DFT results

We ran RPBE ΔSCF on r²SCAN+rVV10 geometries on a Cl atom (bonded to 3 Co of the surface; one of 3 alike) of reacted PCl3 (split into P (on Co) and 3 × Cl (on Co)) on pristine cobalt (0001) substrate (coverage 1.19 per nm²) (remark: its lab check passed, but had no case like this; other products may be lower) and found that its core-level Cl 2p3/2 binding energy (from the Fermi level, calibrated to one measured line) is 198.60 eV. When an ordered monolayer of the phosphonic acid C6H7O3P (R-PO(OH)2 → RPO3H* + H*, R = phenyl, H* on a surface anion) on bare m-ZrO2(001) surface (2.48 molecules per nm², 2 per cell) is calculated with BEEF-vdW on rev-vdW-DF2 geometries (remark: not checked against measurements; the surface may rebuild to a lower form; protons moved, so the layer isn't quite the equation's product; includes a rearrangement of the surface), the reaction energy per molecule (from the uncoated surface and the gas, negative if favourable) is -2.87 eV. We ran ωB97M-V/SMD//B3LYP-D4 on the rupture of the Si–N linkage of the SiF2-NH moiety in a ring-shaped silicon nitride model cluster, SiF2NH(SiH2NH), by the OH⁻ ion in water (3 further explicit waters, etchant at 1 mol/L, associative path) (remark: this method missed its lab check) and found that its electronic energy of the reactant complex relative to the separated reactants is -24.9 kJ/mol, its electronic energy of the first transition state relative to the separated reactants (Si-O forms and H transfer) is -26.5 kJ/mol, its electronic energy of the intermediate relative to the separated reactants (adduct) is -131.1 kJ/mol, its electronic energy of the second transition state relative to the separated reactants (Si-N breaks and 2 H transfers) is -115.3 kJ/mol and its electronic energy of the product complex relative to the separated reactants is -240.7 kJ/mol. When the Ga_Al–Mg_Al complex in alpha-Al2O3 (charge +1, spin 1, about C1 symmetry, nucleus: Ga with 6 O at 1.90 to 2.06 Å, part of the defect, 4.86 Å from the atom with the most spin) is calculated with r²SCAN on HSE06 geometries (remark: the isotropic part lacks core polarization; in a test radical the isotropic part was over 25% off the all-electron value), the isotropic ⁶⁹Ga hyperfine coupling a is -12.2 MHz and the axial ⁶⁹Ga hyperfine coupling b (A∥ = a + 2b) is 0.79 MHz. When adsorbed HCOOH splitting into adsorbed HCO and OH on Rh(111) predosed with 1.9 (EtCp) per nm² (1.57 nm² cell) is calculated with RPBE//rev-vdW-DF2 (remark: not checked against measurements), the reaction energy (each species adsorbed separately) is 0.15 eV. We ran ωB97M-V/SMD//B3LYP-D4 on the solution-phase oxidation by ClO⁻ of the Si–Si linkage in SiH(SiH3)F–SiH3 (a cluster mimicking silicon, with water as solvent) (3 further explicit waters, etchant at 1 mol/L, multistep oxidation) (remark: this method missed its lab check; only the oxidant's O transfer was searched, and its Cl transfer may be much faster) and found that its gas-phase electronic part of the Gibbs energy barrier at 25 °C is 44.9 kJ/mol, its continuum solvation part of the Gibbs energy barrier at 25 °C is -5.6 kJ/mol, its zero-point part of the Gibbs energy barrier at 25 °C is -2.1 kJ/mol, its thermal enthalpy part of the Gibbs energy barrier at 25 °C is -0.9 kJ/mol and its entropic (-TΔS) part of the Gibbs energy barrier at 25 °C is 2.2 kJ/mol. When the elementary step Al(CH3)ClI* → Al(CH3)I* + Cl* on D0₂₃-type ZrAl3(110) with Al termination is calculated with harmonic transition-state theory on r²SCAN+rVV10//rev-vdW-DF2 (remark: the same calculation in rev-vdW-DF2 missed its lab check on barriers), the log10 of the forward rate constant in s⁻¹ (200 °C) is 11.3, the log10 of the forward rate constant in s⁻¹ (300 °C) is 11.6, the log10 of the forward rate constant in s⁻¹ (400 °C) is 11.8, the log10 of the backward rate constant in s⁻¹ (300 °C, per site at unit coverages) is 11.3 and the log10 of the reaction probability per collision from the gas (300 °C) is 0.0. When a C atom (bonded to H and 2 C, and to Cu of the surface; one of 5 alike) of intact adsorbed aniline on pristine copper (100) substrate (coverage 0.99 per nm²) is calculated with RPBE ΔSCF on r²SCAN+rVV10 geometries (remark: its lab check passed, but had no case like this), the core-level C 1s binding energy (from the Fermi level, calibrated to one measured line) is 284.70 eV. We ran DFT-HSE06 on the Sc_Hf–Sc_Hf complex in monoclinic HfO2 (P21/c) (charge -1, spin 1/2, about C1 symmetry, nucleus: O with 3 Hf at 2.04 to 2.18 Å, 2.71 Å from the atom with the most spin) (remark: this charge is never the stable one) and found that its principal ¹⁷O hyperfine value (smallest in size) is -2.15 MHz, its principal ¹⁷O hyperfine value (middle in size) is -2.56 MHz, its principal ¹⁷O hyperfine value (largest in size) is -27.6 MHz and its core-polarization part of the isotropic ¹⁷O hyperfine coupling is 6.97 MHz. When a Si atom (in C3H9Si; bonded to 3 C, and to O of the surface) of reacted SiMe3Cl (split into C3H9Si (on O) and Cl (on In)) on hydroxylated bixbyite In2O3(111) substrate with 3.4 × 10¹⁴ bridging OH groups/cm² (coverage 0.56 per nm²) is calculated with r²SCAN ΔSCF on r²SCAN+rVV10 geometries (remark: its lab check passed, but had no case like this; other products may be lower), the core-level Si 2p3/2 binding energy (from the vacuum level of the adsorbate-free surface, calibrated to one measured line) is 104.26 eV. We ran rev-vdW-DF2 on atomic Cl adsorbed on Si-terminated TaSi2(10-12) precovered with 7.9 CH3O per nm² (1.53 nm² cell) (remark: the surface itself rearranges; the layer rearranges into a lower form than its reference; an adsorbed state may be short-lived; the layer has a lower arrangement that the search missed; the search may have missed a lower arrangement of the layer; may include a further rebuilding of the surface) and found that its shortest bond from adsorbate Cl to surface Si is 2.17 Å. When one C atom on free-standing monolayer h-BN with a four-atom hole (one N and its three neighbours) whose 6 rim atoms each carry one H is calculated with r²SCAN+rVV10 (remark: barely checked against measurements; a lower state that displaces an atom of the sheet isn't counted), the binding energy (at its deepest site, against the free atom, positive if bound) is 2.99 eV and the energy relative to an adatom on the pristine sheet (at its deepest site) is -1.93 eV.